r2SCAN molecular dynamics gives the recoil ejection of HfF from the surface of initially bare monoclinic HfO2(-111), then modified (O replaced by 2 F: 0.8 per nm²) (kick along the outward normal to the group HfF as a whole with ligands that it shared with its neighbours, which has 5 Hf-O, 1 Hf-F and 1 F-Hf bonds to the surface and whose Hf lies 1.23 Å below the highest atom, 1.31 nm² cell at 0 K) (remark: not checked against measurements; may be off, as the trajectory didn't conserve energy well) an estimated kinetic energy of outward center-of-mass motion of escaped HfF2O for a recoil of 19.28 eV of 0.63 eV.